Relaxed structures from a DFT study of interstitial O near the interface of Al2O3 on Ga-terminated GaAs(001)

They can include metastable forms and reference structures, such as a clean host or a free molecule. Learned potentials proposed many of the starting structures, and made any amorphous part.

A periodic cell (Al56As48Ga56H2O96), relaxed in r2SCAN:
258
Lattice="11.3358 0 0 0 11.3358 0 -0.0466 0.1965 31.2178" pbc="T T T"
Ga 8.58 8.732 0.142
Ga 8.127 2.722 0.236
Ga 5.702 5.454 0.346
Ga 0.156 11.213 0.251
Ga 5.181 0.338 0.471
Ga 2.926 3.031 0.761
As 9.824 4.359 1.368
As 7.009 7.297 1.482
As 9.969 10.029 1.722
As 1.395 1.462 1.771
As 6.936 1.388 1.871
As 4.4 4.403 2.05
As 2.273 8.076 2.049
As 4.035 9.94 2.054
Ga 8.519 5.847 2.895
Ga 11.325 3.069 2.961
Ga 8.569 0.09 3.181
Ga 5.76 8.625 3.189
Ga 0.165 8.804 3.214
Ga 3.055 6.005 3.265
Ga 2.793 0.244 3.367
Ga 5.809 2.989 3.373
As 1.441 4.499 4.43
As 10.008 7.218 4.407
As 9.943 1.661 4.492
As 7.246 4.503 4.579
As 7.153 10.05 4.601
As 4.299 1.607 4.691
As 4.415 7.306 4.753
As 1.408 10.187 4.773
Ga 0.026 5.833 5.925
Ga 8.609 8.616 5.94
Ga 5.722 0.144 6.038
Ga 11.305 0.29 6.049
Ga 8.578 3.031 5.985
Ga 2.834 3.085 5.969
Ga 5.801 5.824 6.065
Ga 2.879 8.708 6.071
As 7.138 1.609 7.39
As 1.441 1.656 7.424
As 4.293 4.438 7.401
As 9.981 4.428 7.401
As 1.428 7.247 7.385
As 7.194 7.256 7.438
As 9.943 10.095 7.385
As 4.301 10.099 7.462
Ga 2.849 0.183 8.833
Ga 8.525 0.158 8.8
Ga 0.014 3.02 8.85
Ga 5.683 2.992 8.816
Ga 8.558 5.808 8.846
Ga 2.866 5.853 8.804
Ga 0.029 8.682 8.816
Ga 5.721 8.658 8.84
As 4.277 1.575 10.231
As 9.932 1.553 10.234
As 1.451 4.429 10.198
As 7.103 4.396 10.243
As 4.265 7.262 10.236
As 9.941 7.26 10.225
As 7.128 10.093 10.22
As 1.441 10.082 10.255
Ga 5.698 0.139 11.632
Ga 2.814 2.977 11.603
Ga 0.036 5.835 11.595
Ga 5.676 5.837 11.643
Ga 8.507 8.66 11.645
Ga 0.01 0.152 11.682
Ga 8.472 2.915 11.663
Ga 2.846 8.653 11.708
As 9.964 4.364 12.94
As 4.21 4.395 12.972
As 7.053 1.505 13.128
As 1.435 1.587 13.07
As 1.394 7.186 13.078
As 7.047 7.302 13.057
As 9.937 10.027 13.079
As 4.316 10.089 13.068
Ga 8.535 5.794 14.251
Ga 5.53 2.98 14.422
Ga 2.925 0.199 14.455
Ga -0.01 3.023 14.464
Ga 2.827 5.737 14.462
Ga 0.013 8.621 14.527
Ga 8.478 11.349 14.525
Ga 5.592 8.64 14.609
As 7.035 4.476 15.573
As 9.913 1.528 15.815
As 9.868 7.066 15.833
As 1.619 9.999 15.79
As 4.036 7.233 15.888
As 4.151 1.675 16
As 1.411 4.339 15.974
As 7.123 9.973 16.098
Ga 8.235 2.909 16.888
Ga 0.243 0.2 16.984
Ga 5.631 5.835 17.023
Ga 5.822 0.396 17.228
Ga 0.179 5.97 17.34
Ga 8.214 8.019 17.351
Ga 2.395 2.716 17.629
Ga 2.636 8.591 17.7
O 7.009 1.776 17.859
O 6.666 7.167 17.946
O 0.909 7.678 17.906
H 5.026 4.778 17.997
O 1.302 1.231 18.207
O 11.171 10.392 18.413
O 8.686 3.708 18.456
O 4.29 8.358 18.64
O 4.768 11.23 18.673
Al 11.102 8.689 18.821
O 11.25 5.055 18.923
O 9.428 7.977 18.861
O 2.83 3.871 19.024
O 2.318 9.969 19.225
Al 7.521 2.41 19.488
Al 5.794 7.588 19.539
Al 1.106 11.271 19.573
Al 10.016 3.849 19.674
Al 4.032 9.719 19.79
Al 5.177 0.777 20.106
O 6.353 3.74 20.07
Al 4.343 4.023 20.149
Al 1.366 4.725 20.157
O 4.877 6.012 20.244
O 6.891 0.734 20.291
O 9.117 2.269 20.277
O 1.848 6.58 20.294
O 0.32 3.139 20.36
O 7.308 6.869 20.392
O 6.048 9.284 20.372
Al 8.851 7.645 20.568
O -0.027 8.581 20.595
O 4.317 2.205 20.723
O 9.016 4.88 20.845
Al 7.202 5.157 20.797
O 10.867 11.238 20.755
O 1.82 0.863 21.027
Al 3.424 6.67 21.066
O 8.699 9.323 21.094
O 3.821 8.415 21.158
Al 7.289 10.457 21.167
O 4.26 10.986 21.172
Al 9.708 1.084 21.33
O 3.011 4.625 21.317
Al 0.539 7.046 21.423
Al 10.363 9.768 21.585
Al 0.864 2.192 21.703
O 0.278 5.259 21.657
Al 3.359 1.133 21.829
O 9.863 7.1 22.021
O 8.528 0.196 22.192
Al 4.957 9.23 22.288
Al 9.953 5.214 22.38
O 6.719 5.148 22.509
O 10.724 1.781 22.609
O 6.425 10.278 22.808
O 2.097 2.738 22.873
O 3.484 6.526 22.939
O 1.007 7.63 23.046
O 5.99 7.818 23.005
Al 2.878 4.493 23.107
O 6.626 2.038 23.231
O 8.985 3.784 23.27
Al 5.341 6.126 23.306
O 10.705 9.636 23.316
O 3.931 0.776 23.457
Al 7.2 3.725 23.476
O 4.564 4.33 23.587
O 3.668 9.345 23.636
Al 7.618 0.289 23.722
Al 10.594 7.576 23.811
Al 2.582 7.853 23.878
Al 9.795 2.393 23.989
O 10.571 5.782 24.001
Al 7.109 8.795 24.049
O 1.445 0.629 24.289
Al 5.294 1.535 24.25
O 8.205 10.131 24.526
Al 0.321 10.622 24.469
Al 3.006 10.842 24.477
O 8.72 7.751 24.63
Al 1.505 2.556 24.657
O 1.946 4.448 24.668
O 8.704 1.333 24.818
O 11.112 3.015 24.929
O 1.683 9.61 25.024
O 6.79 4.138 25.119
O 5.281 6.217 25.054
O 6.372 0.411 25.183
Al 10.889 4.738 25.336
Al 4.988 4.37 25.353
O 4.654 2.564 25.482
Al 9.41 9.319 25.489
O 2.263 7.119 25.563
O 10.929 8.09 25.579
O 6.084 8.897 25.581
O 10.527 10.717 25.804
O 3.93 11.336 25.943
O 9.353 5.034 26.26
Al 2.201 5.433 26.336
Al 5.876 7.268 26.292
Al 1.24 8.4 26.261
Al 5.581 10.447 26.343
Al 7.714 1.071 26.385
O 1.991 2.246 26.389
Al 8.965 6.994 26.446
Al 3.67 1.693 26.606
O 3.777 4.705 26.597
Al 7.563 4.498 26.693
O 0.494 5.13 26.765
O 7.338 6.425 26.778
O 7.813 2.69 27.01
O 8.778 8.81 27.063
Al 10.469 11.045 27.527
O 4.673 7.185 27.551
O 6.6 11.418 27.601
O 5.981 4.492 27.737
O 8.983 0.606 27.794
Al 0.835 2.255 27.828
O 2.036 8.981 27.751
O 4.772 9.753 27.816
O 10.57 3.008 27.891
O 0.638 0.482 27.98
Al 10.325 5.013 27.976
O 9.925 6.815 27.968
Al 4.386 5.499 28.133
O 4.354 1.607 28.209
Al 3.697 8.436 28.323
Al 8.929 2.57 28.378
O 2.582 5.801 28.356
O 10.927 9.618 28.429
O 8.494 4.431 28.659
Al 9.578 8.472 28.684
Al 4.78 11.23 28.737
Al 1.385 10.35 28.835
O 1.851 2.705 29.132
Al 7.62 11.417 29.189
Al 6.811 4.756 29.251
O 2.993 11.221 29.281
Al 3.118 1.656 29.512
O 11.188 4.985 29.536
Al 1.599 5.402 29.747
O 5.352 5.748 29.744
O 8.366 9.857 29.718
O 8.202 1.816 29.865
O 3.504 8.351 30.019
O 5.939 11.346 30.086
H 10.788 0.943 30.366
O 9.511 7.67 30.377
O 0.948 6.922 30.575
O 1.07 10.027 30.591
Ga 10.573 6.203 30.815
O 6.937 4.282 30.942
Ga 1.981 8.394 30.944
O 3.963 1.888 31.049
O 2.445 4.638 31.008

A periodic cell (Al56As48Ga56H2O96, charge -2), relaxed in r2SCAN:
258
Lattice="11.3358 0 0 0 11.3358 0 -0.0466 0.1965 31.2178" pbc="T T T"
Ga 8.6 8.748 0.166
Ga 8.2 2.777 0.292
Ga 0.143 11.225 0.283
Ga 5.67 5.442 0.364
Ga 5.241 0.416 0.523
Ga 2.897 3.126 0.65
As 9.858 4.381 1.349
As 6.979 7.289 1.448
As 3.96 9.972 1.563
As 1.363 1.535 1.702
As 1.193 7.137 1.806
As 9.906 10.064 1.763
As 6.957 1.468 1.871
As 4.316 4.418 2.066
Ga 11.214 3.023 2.949
Ga 8.451 5.788 2.861
Ga 5.535 8.708 2.934
Ga 2.806 0.119 3.098
Ga 8.454 0.077 3.187
Ga 2.721 5.873 3.206
Ga 11.286 8.627 3.208
Ga 5.708 2.956 3.359
As 9.866 1.603 4.496
As 1.31 4.342 4.515
As 9.797 7.161 4.489
As 4.213 7.297 4.519
As 6.988 9.981 4.519
As 4.178 1.514 4.607
As 7.142 4.476 4.557
As 1.36 10.103 4.567
Ga 11.269 0.174 5.932
Ga 5.618 5.842 5.909
Ga 11.245 5.78 5.913
Ga 8.409 8.571 5.927
Ga 2.781 8.671 5.945
Ga 5.616 0.095 5.962
Ga 2.737 2.951 5.958
Ga 8.486 2.998 5.952
As 7.042 1.558 7.347
As 4.197 4.396 7.327
As 1.347 7.219 7.332
As 9.851 10.038 7.318
As 1.341 1.537 7.41
As 9.876 4.379 7.406
As 7.008 7.2 7.408
As 4.195 10.042 7.407
Ga 8.457 0.12 8.741
Ga 2.783 5.812 8.739
Ga 2.77 0.112 8.807
Ga 5.602 2.967 8.753
Ga 11.267 2.953 8.811
Ga 8.433 5.773 8.799
Ga 5.601 8.625 8.811
Ga 11.274 8.64 8.757
As 4.205 1.536 10.193
As 9.852 1.505 10.22
As 1.377 4.384 10.159
As 7.015 4.353 10.229
As 4.17 7.216 10.222
As 9.851 7.218 10.186
As 1.357 10.023 10.241
As 7.053 10.055 10.181
Ga 5.642 0.115 11.597
Ga 2.757 2.948 11.568
Ga 8.406 2.886 11.639
Ga 5.604 5.809 11.62
Ga 11.301 5.799 11.553
Ga 8.44 8.634 11.61
Ga 11.284 0.116 11.658
Ga 2.77 8.612 11.691
As 9.906 4.334 12.93
As 4.151 4.364 12.966
As 6.992 7.273 13.045
As 4.261 10.059 13.048
As 6.997 1.474 13.119
As 1.384 1.558 13.053
As 1.326 7.145 13.071
As 9.879 9.994 13.068
Ga 8.493 5.779 14.244
Ga 2.886 0.182 14.44
Ga 5.491 2.962 14.412
Ga 11.286 3 14.449
Ga 2.779 5.715 14.456
Ga 11.305 8.602 14.517
Ga 8.436 11.328 14.513
Ga 5.551 8.625 14.594
As 7.001 4.457 15.578
As 9.883 1.502 15.814
As 9.838 7.046 15.841
As 1.589 9.982 15.788
As 4.006 7.208 15.892
As 4.122 1.659 16.002
As 1.372 4.318 15.977
As 7.091 9.957 16.101
Ga 8.228 2.906 16.893
Ga 0.231 0.195 16.993
Ga 5.615 5.827 17.037
Ga 5.814 0.4 17.229
Ga 0.169 5.969 17.346
Ga 8.207 8.013 17.365
Ga 2.387 2.721 17.639
Ga 2.643 8.584 17.702
O 7.003 1.78 17.876
O 0.907 7.674 17.918
H 5.019 4.77 18.022
O 6.662 7.151 17.962
O 1.293 1.232 18.215
O 11.175 10.391 18.43
O 8.711 3.698 18.46
O 4.307 8.375 18.642
O 4.779 11.239 18.687
Al 11.108 8.689 18.836
O 11.266 5.061 18.939
O 9.433 7.981 18.876
O 2.836 3.876 19.039
O 2.327 9.973 19.238
Al 7.543 2.412 19.502
Al 5.808 7.596 19.558
Al 1.118 11.279 19.587
Al 10.038 3.852 19.688
Al 4.043 9.73 19.8
Al 5.2 0.782 20.119
O 6.386 3.753 20.084
Al 4.365 4.035 20.156
Al 1.386 4.739 20.174
O 4.896 6.02 20.25
O 6.914 0.742 20.305
O 9.142 2.275 20.292
O 1.874 6.593 20.313
O 0.345 3.147 20.377
O 7.334 6.875 20.405
O 6.086 9.295 20.381
Al 8.876 7.653 20.595
O -0.011 8.585 20.608
O 4.346 2.217 20.728
Al 7.243 5.163 20.814
O 10.897 11.25 20.769
O 9.052 4.888 20.86
O 1.851 0.879 21.033
Al 3.45 6.674 21.09
O 8.733 9.332 21.119
O 3.869 8.417 21.162
Al 7.324 10.471 21.188
O 4.28 10.995 21.18
O 3.044 4.639 21.334
Al 9.748 1.103 21.354
Al 0.562 7.056 21.448
Al 10.397 9.782 21.611
Al 0.906 2.209 21.723
O 0.307 5.267 21.671
Al 3.387 1.153 21.85
O 9.894 7.102 22.045
O 8.566 0.209 22.202
Al 5.003 9.236 22.3
Al 9.99 5.222 22.41
O 6.774 5.164 22.525
O 10.767 1.801 22.627
O 6.465 10.292 22.821
O 2.152 2.742 22.884
O 3.528 6.542 22.955
O 6.047 7.833 23.014
Al 2.936 4.504 23.132
O 1.044 7.638 23.063
O 6.674 2.054 23.244
O 9.032 3.795 23.282
Al 5.393 6.144 23.324
O 10.77 9.667 23.328
O 3.988 0.782 23.461
Al 7.248 3.737 23.498
O 4.629 4.35 23.592
O 3.713 9.353 23.635
Al 7.677 0.304 23.75
Al 10.64 7.576 23.862
Al 2.618 7.87 23.907
Al 9.854 2.419 24.019
O 10.624 5.781 24.032
Al 7.168 8.809 24.072
O 1.503 0.645 24.309
Al 5.349 1.529 24.271
O 8.276 10.139 24.527
Al 0.383 10.634 24.499
Al 3.067 10.85 24.494
Al 1.562 2.584 24.695
O 2.016 4.452 24.686
O 8.789 7.768 24.656
O 8.769 1.345 24.829
O 11.164 3.046 24.961
O 1.748 9.62 25.04
O 6.855 4.155 25.14
O 5.344 6.238 25.065
O 6.443 0.427 25.194
Al 5.058 4.377 25.363
Al 10.92 4.767 25.409
O 4.702 2.571 25.484
Al 9.472 9.341 25.528
O 2.318 7.137 25.576
O 11.003 8.12 25.604
O 6.143 8.923 25.592
O 10.591 10.741 25.832
O 4.003 11.347 25.941
O 9.399 5.075 26.308
Al 5.928 7.296 26.308
Al 1.315 8.422 26.311
Al 7.803 1.092 26.423
O 2.047 2.261 26.419
Al 2.271 5.458 26.385
Al 5.661 10.476 26.386
Al 9.011 7.023 26.511
Al 3.728 1.697 26.624
O 3.855 4.71 26.59
Al 7.631 4.523 26.73
O 0.553 5.166 26.808
O 7.382 6.454 26.794
O 7.909 2.72 27.021
O 8.847 8.837 27.095
O 4.742 7.216 27.571
Al 10.552 11.076 27.565
O 6.718 11.427 27.594
O 6.053 4.501 27.748
O 9.083 0.658 27.813
O 2.13 9.017 27.777
O 4.85 9.779 27.846
Al 0.898 2.283 27.887
O 0.716 0.508 28.023
O 10.649 3.074 27.982
O 9.959 6.854 28.019
Al 10.382 5.075 28.12
Al 4.465 5.512 28.126
O 4.42 1.588 28.214
O 2.664 5.843 28.264
Al 8.997 2.601 28.422
Al 3.774 8.457 28.39
O 11.008 9.642 28.451
O 8.541 4.46 28.699
Al 9.655 8.51 28.757
Al 4.818 11.22 28.815
Al 1.439 10.34 28.914
O 1.937 2.731 29.162
Al 7.676 11.452 29.23
Al 6.846 4.75 29.293
O 3.05 11.235 29.324
Al 3.193 1.67 29.532
O 11.275 5.129 29.66
Al 1.68 5.604 29.679
O 5.366 5.731 29.743
O 8.416 9.869 29.714
O 8.252 1.849 29.888
O 3.656 8.427 30.094
O 6.016 11.409 30.1
O 1.139 7.242 30.166
H 10.708 0.848 30.354
O 9.653 7.755 30.458
O 1.143 10.083 30.678
O 2.514 4.808 30.94
O 4.026 1.991 31.036
O 6.928 4.273 30.975
Ga 10.932 6.482 31.021
Ga 2.181 8.513 31.148

A periodic cell (Al56As48Ga56H2O96), relaxed in r2SCAN:
258
Lattice="11.3358 0 0 0 11.3358 0 -0.0466 0.1965 31.2178" pbc="T T T"
Ga 8.589 8.691 0.123
Ga 8.207 2.754 0.232
O 1.839 4.162 0.237
O 0.83 6.856 0.204
Ga 2.726 9.054 0.333
Ga 0.137 11.236 0.337
Ga 5.798 5.459 0.355
Ga 5.359 0.626 0.507
Ga 2.885 2.906 0.938
As 9.821 4.316 1.395
As 7.03 7.272 1.496
As 1.613 7.374 1.676
As 9.912 9.987 1.716
As 4.231 10.233 1.791
As 1.355 1.351 1.896
As 7.074 1.501 1.905
As 4.416 4.373 1.995
Ga 8.463 5.763 2.92
Ga 11.262 2.989 2.988
Ga 5.648 8.632 3.042
Ga 2.836 5.785 3.14
Ga 0 8.579 3.13
Ga 8.519 11.351 3.194
Ga 2.795 0.096 3.344
Ga 5.772 2.958 3.376
As 9.887 1.576 4.503
As 1.361 4.349 4.48
As 9.88 7.125 4.457
As 4.222 7.258 4.522
As 7.178 4.458 4.599
As 1.365 9.974 4.631
As 7.047 9.976 4.556
As 4.249 1.536 4.662
Ga 11.291 0.14 5.949
Ga 5.647 5.826 5.942
Ga 11.299 5.756 5.926
Ga 8.485 8.546 5.933
Ga 5.661 0.083 6.016
Ga 2.773 2.967 5.982
Ga 8.516 2.96 5.987
Ga 2.813 8.597 6.017
As 4.225 4.394 7.349
As 9.885 10.017 7.333
As 1.375 1.521 7.39
As 7.076 1.541 7.38
As 9.916 4.357 7.398
As 1.372 7.17 7.374
As 7.056 7.19 7.396
As 4.225 10.016 7.412
Ga 2.794 0.096 8.812
Ga 8.487 0.095 8.769
Ga 11.297 2.927 8.814
Ga 5.624 2.953 8.779
Ga 2.81 5.783 8.787
Ga 8.465 5.751 8.803
Ga 5.641 8.606 8.821
Ga 11.301 8.618 8.785
As 4.221 1.52 10.193
As 9.879 1.492 10.22
As 7.039 4.345 10.226
As 1.394 4.354 10.168
As 4.2 7.206 10.223
As 9.867 7.201 10.188
As 1.38 10.014 10.239
As 7.074 10.038 10.187
Ga 5.656 0.099 11.603
Ga 2.771 2.925 11.581
Ga 8.423 2.872 11.639
Ga 5.626 5.798 11.629
Ga 11.316 5.781 11.557
Ga 8.455 8.616 11.621
Ga 11.303 0.103 11.666
Ga 2.792 8.601 11.695
As 9.912 4.326 12.921
As 4.162 4.354 12.956
As 7 7.266 13.047
As 4.272 10.049 13.046
As 1.392 1.546 13.055
As 7.007 1.467 13.108
As 1.34 7.137 13.057
As 9.888 9.986 13.06
Ga 8.497 5.767 14.24
Ga 2.894 0.17 14.437
Ga 5.497 2.953 14.406
Ga 11.286 2.994 14.442
Ga 2.786 5.705 14.449
Ga 11.313 8.593 14.505
Ga 8.439 11.32 14.506
Ga 5.553 8.615 14.602
As 6.998 4.452 15.567
As 9.876 1.502 15.798
As 9.834 7.05 15.821
As 1.587 9.976 15.772
As 4.003 7.198 15.891
As 4.123 1.652 15.986
As 1.365 4.322 15.956
As 7.088 9.96 16.092
Ga 8.219 2.901 16.883
Ga 0.222 0.194 16.966
Ga 5.618 5.821 17.034
Ga 5.808 0.401 17.227
Ga 0.159 5.981 17.319
Ga 8.203 8.02 17.346
Ga 2.376 2.718 17.602
Ga 2.633 8.59 17.686
O 6.989 1.785 17.87
O 6.658 7.16 17.944
O 0.894 7.686 17.896
H 5.03 4.753 18.018
O 1.284 1.235 18.18
O 8.688 3.712 18.444
O 11.158 10.405 18.412
O 4.303 8.394 18.629
O 4.768 11.244 18.685
Al 11.095 8.702 18.814
O 11.241 5.086 18.915
O 9.418 8.002 18.859
O 2.824 3.884 18.988
O 2.308 9.979 19.204
Al 7.523 2.432 19.492
Al 5.803 7.62 19.535
Al 1.103 11.285 19.551
Al 10.014 3.874 19.665
Al 4.017 9.751 19.778
Al 5.183 0.793 20.115
O 6.365 3.776 20.073
Al 4.363 4.041 20.089
Al 1.366 4.754 20.124
O 4.895 6.056 20.215
O 6.897 0.759 20.305
O 9.119 2.299 20.284
O 0.329 3.168 20.332
O 1.857 6.606 20.278
O 7.321 6.908 20.394
O 6.058 9.312 20.406
Al 8.859 7.687 20.578
O -0.028 8.604 20.59
O 4.325 2.23 20.707
O 9.027 4.908 20.845
Al 7.215 5.196 20.8
O 10.873 11.272 20.758
O 1.835 0.874 20.99
Al 3.442 6.703 21.034
O 3.818 8.45 21.148
O 8.717 9.365 21.108
Al 7.306 10.496 21.194
O 4.26 11.009 21.179
Al 9.712 1.116 21.336
O 3.043 4.651 21.26
Al 0.552 7.073 21.414
O 0.29 5.287 21.647
Al 10.384 9.8 21.595
Al 0.879 2.203 21.655
Al 3.355 1.175 21.837
O 9.87 7.133 22.035
O 8.539 0.239 22.215
Al 4.969 9.29 22.259
Al 9.967 5.254 22.381
O 6.752 5.215 22.518
O 10.746 1.837 22.592
O 2.158 2.715 22.806
O 6.432 10.333 22.832
O 3.512 6.559 22.901
Al 2.952 4.47 23.016
O 1.023 7.676 23.03
O 5.993 7.885 23.035
O 6.643 2.102 23.235
O 8.997 3.841 23.294
Al 5.366 6.188 23.31
O 10.731 9.683 23.331
O 3.961 0.805 23.458
Al 7.204 3.785 23.492
O 4.612 4.395 23.57
O 3.667 9.393 23.611
Al 7.623 0.349 23.748
Al 10.61 7.617 23.822
Al 2.619 7.896 23.807
Al 9.821 2.44 23.976
O 10.601 5.821 24.01
Al 7.069 8.886 24.103
O 1.464 0.665 24.274
Al 5.308 1.594 24.258
O 2.004 4.433 24.539
Al 0.355 10.651 24.496
Al 3.056 10.882 24.498
Al 1.528 2.545 24.617
O 8.211 10.188 24.561
O 8.744 7.803 24.67
O 8.75 1.375 24.817
O 11.144 3.068 24.915
O 6.778 4.193 25.139
O 5.272 6.278 25.067
O 1.729 9.686 25.092
O 6.385 0.509 25.204
O 4.587 2.65 25.424
Al 4.97 4.435 25.366
Al 10.849 4.774 25.357
O 2.299 7.166 25.493
Al 9.431 9.374 25.505
O 10.978 8.147 25.574
O 6.063 8.974 25.65
O 10.571 10.753 25.843
Al 2.211 5.431 26.014
O 3.954 11.387 25.975
O 9.365 5.085 26.294
Al 5.856 7.324 26.322
Al 1.28 8.424 26.256
Al 7.787 1.114 26.397
O 1.991 2.288 26.369
Al 8.958 7.061 26.466
Al 5.595 10.565 26.484
Al 3.703 1.747 26.617
O 3.725 4.828 26.623
Al 7.572 4.534 26.699
O 0.589 5.2 26.705
O 7.332 6.481 26.799
O 7.885 2.752 27.014
O 8.836 8.872 27.091
O 6.813 11.391 27.548
O 4.626 7.158 27.577
Al 10.523 11.092 27.566
O 9.117 0.736 27.816
Al 0.876 2.291 27.802
O 6.023 4.522 27.784
O 2.026 8.921 27.835
O 10.652 3.115 27.944
O 9.967 6.877 27.945
O 4.775 9.753 27.881
O 0.696 0.532 28.036
Al 10.373 5.103 28.016
O 4.356 1.951 28.159
Al 4.455 5.461 28.223
Al 3.682 8.393 28.321
Al 8.993 2.593 28.391
O 10.957 9.694 28.547
O 8.589 4.48 28.713
Al 9.603 8.505 28.721
Al 1.36 10.361 28.94
O 2.908 5.569 29.014
O 1.871 2.868 29.146
Al 7.594 11.428 29.184
Al 6.916 4.83 29.275
O 2.949 11.365 29.332
Al 3.271 1.792 29.447
Al 4.514 10.523 29.413
O 0.002 5.196 29.522
O 8.361 9.85 29.712
Al 1.688 4.63 29.774
O 5.586 5.946 29.76
O 8.213 1.833 29.871
O 3.78 8.943 30.033
O 5.925 11.307 30.135
H 10.791 0.923 30.405
O 9.536 7.628 30.372
O 1.21 10.111 30.74
O 6.944 4.244 30.937
Ga 10.621 6.162 30.943
O 4.004 2.026 31.036
